Calculated properties

formula  space group  method  remark  result
C$_{28}$H$_{32}$NiP$_{2}$S$_{2}$  P$\bar{1}$  r2SCAN+rVV10 shifted to the HSE06 gap  -  refractive index at long wavelengths 1.85; electronic permittivity 3.41; refractive index at 589 nm 1.90; birefringence at long wavelengths 0.211; birefringence at 589 nm 0.241; Abbe number 19
GaMnZr  Imma  r2SCAN  -  absorption of a small sphere in water (400 to 700 nm) 16 μm²/μm³; absorption of a small sphere in water (700 to 1350 nm) 6.0 μm²/μm³
RbKOHBr  P2$_{1}$/m  r2SCAN+rVV10 shifted to the HSE06 gap  -  onset of direct absorption at 1 per μm 5.25 eV; computed onset above band gap 0.14 eV; onset of direct absorption at 10 per μm 6.65 eV; direct absorption at 589 nm 0.00 per μm; efficiency of an ideal solar cell 0.5 μm thick by direct absorption 0.0 %
SnNiLuLi  F$\bar{4}$3m  r2SCAN  -  volume 16.5 Å³/atom
In$_{2}$CuBa$_{6}$N  C2/m  r2SCAN  -  electrons per atom (filled shells, Ba 5p) 6.0; band centre from the Fermi level (filled shells, Ba 5p) -14.08 eV; electrons per atom (filled shells, Cu 3d) 9.9; band centre from the Fermi level (filled shells, Cu 3d) -3.15 eV; electrons per atom (filled shells, In 5s) 1.7; band centre from the Fermi level (filled shells, In 5s) -4.71 eV
BiGaSc$_{4}$O  Cmcm  r2SCAN  -  formation energy -1.34 eV/atom
copper tungsten selenide (Cu$_{2}$WSe$_{4}$)  P$\bar{4}$2m  r2SCAN+rVV10  -  elastic constant (C11) 95.0 GPa; elastic constant (C12) 14.5 GPa; elastic constant (C13) 9.2 GPa; elastic constant (C33) 29.0 GPa; elastic constant (C44) 9.2 GPa; elastic constant (C66) 19.8 GPa
BiAuSb  P2$_{1}$3  r2SCAN+rVV10  metallic, and in good metals electrons carry most of the heat  bulk over shear modulus 3.18; longitudinal sound speed 3.22 km/s; transverse sound speed 1.51 km/s; mean sound speed 1.70 km/s; Debye temperature 170 K; minimum lattice thermal conductivity 0.39 W/(m K)
InZn$_{2}$LiTe$_{4}$  I$\bar{4}$2m  r2SCAN+rVV10  -  nearest neighbours (Zn–Te) 2.65 Å; nearest neighbours (Li–Te) 2.69 Å; nearest neighbours (In–Te) 2.79 Å
Chevrel phase Mo$_{6}$CaSe$_{8}$  -  r2SCAN  -  formation energy -0.83 eV/atom
RuMg$_{2}$Na$_{3}$O$_{6}$  C2/m  r2SCAN  -  shear modulus 77.7 GPa; Young's modulus 189 GPa; Poisson ratio 0.22; density 4.09 g/cm³; hydrostatic bulk modulus 111 GPa; universal anisotropy index 0.23
Mg$_{2}$Cs$_{2}$Po$_{3}$  C2/m  HSE06  -  computed least direct gap 1.65 eV; computed band gap with spin-orbit coupling 1.16 eV; computed least direct gap with spin-orbit coupling 1.18 eV
NpBaRb$_{2}$O$_{5}$  Immm  r2SCAN+U  -  electrons per atom (filled shells, Np 5f) 3.6; band centre from the valence band top (filled shells, Np 5f) -1.18 eV; electrons per atom (filled shells, O 2p) 4.8; band centre from the valence band top (filled shells, O 2p) -1.80 eV
CrRbCs$_{2}$O$_{4}$  C2  r2SCAN+U  -  electron effective mass 9.60 m_e
In$_{8}$Ag$_{4}$Eu  I4/mmm  r2SCAN  -  electrons per atom (filled shells, Eu 5d) 1.8; band centre from the Fermi level (filled shells, Eu 5d) -2.74 eV; electrons per atom (filled shells, Eu 4f) 6.9; band centre from the Fermi level (filled shells, Eu 4f) -0.56 eV; electrons per atom (filled shells, Ag 4d) 9.8; band centre from the Fermi level (filled shells, Ag 4d) -5.47 eV
Li3YPu2S6  C2/m  r2SCAN  -  mean Bader charge (Li) 0.91 e; mean Bader charge (Y) 2.01 e; mean Bader charge (Pu) 1.81 e; mean Bader charge (S) -1.39 e